DFT results

1. freestanding HfO2 membrane with (-111) faces and 5 cation layers, derived from the monoclinic P21/c polymorph, pristine surface: r2SCAN+rVV10 (remark: not checked against measurements) E_surf (mean of both faces) 1.50 J m⁻², energy difference E − Em (m: bulk monoclinic P21/c phase) 409.1 meV per cation, abs. face-to-face vacuum-level offset 0.00 eV
2. freestanding ZrO2 membrane with (110) faces and 8 cation layers, derived from the monoclinic P21/c polymorph, 1 O adsorbed as peroxide per 39 Å² cell on each surface: r2SCAN+rVV10 (remark: not checked against measurements) E_surf (mean of both faces, relative to the crystal and free O2 at 0 K) 1.75 J m⁻², ΔE vs. bulk m-phase (P21/c) and free O2 at 0 K 525.2 meV per cation, peroxide formation energy per added O, referenced to the clean slab and O2 (negative = exothermic) 0.085 eV, abs. face-to-face vacuum-level offset 0.00 eV, ΔIP vs. bare film (bulk VBM reference, mean of both surfaces) 0.49 eV
3. unsupported (100) slab of rutile GeO2 (space group P42/mnm) containing 6 cation layers, pristine surface: HSE06 on r2SCAN+rVV10 geometries (remark: not checked against measurements) E_surf (mean of both faces) 1.03 J m⁻², relative energy E_rel (bulk P42/mnm rutile = 0) 272.7 meV per cation, abs. face-to-face vacuum-level offset 0.00 eV
4. Pca2_1 Hf0.5Zr0.5O2 (001) slab in vacuum (6 cation layers), polar c axis, alternating Hf/Zr planes, (1×2) surface cell, 1 O²⁻ added to the positive face and as many removed from the negative face per 53 Å²: LDA on r2SCAN+rVV10 geometries (remark: not checked against measurements; it may have no barrier to the lower form; only metastable) E_surf (mean of both faces) 2.13 J m⁻², energy difference E − Em (m: bulk monoclinic P21/c phase) 629.3 meV per cation, vacuum level offset ΔE_vac (positive polar face minus negative polar face) -0.60 eV
5. unsupported ZnO(110) film (NaCl structure, Fm-3m, 5 cation layers), pristine surface: r2SCAN on r2SCAN+rVV10 geometries (remark: not checked against measurements; unsure, as the film's gap is nearly or fully closed in r2SCAN+rVV10) E_surf (mean of both faces) 1.80 J m⁻², E_rel (ref. bulk WZ, P63mc) 780.0 meV per cation, abs. face-to-face vacuum-level offset 0.00 eV
6. unsupported (11-20) slab of corundum-type α-Al2O3 (space group R-3c) containing 6 cation layers, hkl for a 4.8 × 4.8 × 13.0 Å cell, ε_biax = +2%, bare: r2SCAN on r2SCAN+rVV10 geometries (remark: not checked against measurements) E_surf (mean of both faces, relative to the equally strained crystal) 2.27 J m⁻², energy relative to the bulk α (corundum, R-3c) phase without strain 459.6 meV per cation, energy of the equally strained crystal that it was cut from relative to the bulk α (corundum, R-3c) phase without strain 23.6 meV per cation, abs. face-to-face vacuum-level offset 0.00 eV
7. ScSi [Cmcm], (130) surface, outer planes as cut: Sc/Sc/Si/Si at depths of 0.0/0.4/0.8/2.1 Å, axes: 4.0 × 9.9 × 3.7 Å: optB88-vdW//rev-vdW-DF2 (remark: not checked against measurements) E_surf (at mid-range chemical potentials) 2.03 J m⁻²
8. free-standing (110) film of 5 cation layers cut from zinc blende (F-43m) GaN, hkl relative to a 4.5 Å × 4.5 Å × 4.5 Å cell, unpassivated: r2SCAN+rVV10 (remark: not checked against measurements) E_surf (mean of both faces) 2.26 J m⁻², E_rel (ref. bulk WZ, P63mc) 821.3 meV per cation, energy of the crystal that it was cut from relative to the bulk wurtzite (P63mc) phase 13.6 meV per cation, abs. face-to-face vacuum-level offset 0.00 eV
9. Ta [Im-3m], (210) surface, unreconstructed, vicinal to (110): RPBE on rescaled PBEsol geometries (remark: not checked against measurements) E_surf 2.37 J m⁻²; vs measured: Ta (bcc, Im-3m): mean surface energy 2.8 J/m²
10. a free-standing (101) film of 4 cation layers cut from anatase (I41/amd) TiO2, 2×1 cell, with 2 HCl taken up on each face per 39 Å² cell: r2SCAN+rVV10 (remark: not checked against measurements) E_surf (mean of both faces, relative to the crystal and free HCl at 0 K) -0.25 J m⁻², reaction energy per HCl taken up by the bare film (negative if exothermic) -1.317 eV
11. ruthenium silicide RuSi [Pm-3m, #221], (1 1 1) face, outer planes as cut: Si/Ru/Si/Ru at depths of 0.0/0.8/1.7/2.5 Å: rev-vdW-DF2 (remark: not checked against measurements) E_surf (at mid-range chemical potentials) 2.09 J m⁻², E_surf (Si-poor limit) 2.25 J m⁻², E_surf (Si-rich limit) 1.94 J m⁻²
12. Ru [P63/mmc, #194], (40-43) face, vicinal surface without reconstruction, (10-11) terraces ending in two closely spaced planes, edge termination ranked second in stability by PBEsol, whose most undercoordinated atom is 6-coordinate Ru: RPBE on rescaled PBEsol geometries (remark: not checked against measurements) E_surf 2.87 J m⁻²
13. Ni2Si [Pnma], (102) surface, outer planes as cut: Ni/Si/Si/Si at depths of 0.0/0.2/0.3/0.4 Å, axes: 5.0 × 3.7 × 7.0 Å: optB88-vdW//rev-vdW-DF2 (remark: not checked against measurements) E_surf (at mid-range chemical potentials) 1.95 J m⁻²
14. Pd-Al compound PdAl [P213, #198], (2 0 1) face, outer planes as cut: Pd/Pd/Al/Al at depths of 0.0/0.2/0.4/0.7 Å: optB88-vdW//rev-vdW-DF2 (remark: not checked against measurements) E_surf 1.85 J m⁻²
15. Mo [Im-3m, #229], (5 4 -1)-oriented surface, off-cut from (110), not reconstructed: r2SCAN+rVV10 on rescaled PBEsol geometries (remark: not checked against measurements) E_surf 3.54 J m⁻²
16. rhodium silicide RhSi [Pnma, #62], (1 1 1) face, outer planes as cut: Rh/Si/Rh/Si at depths of 0.0/0.8/1.0/1.1 Å, axes: 5.6 × 3.1 × 6.4 Å: RPBE//rev-vdW-DF2 (remark: not checked against measurements) E_surf 1.60 J m⁻²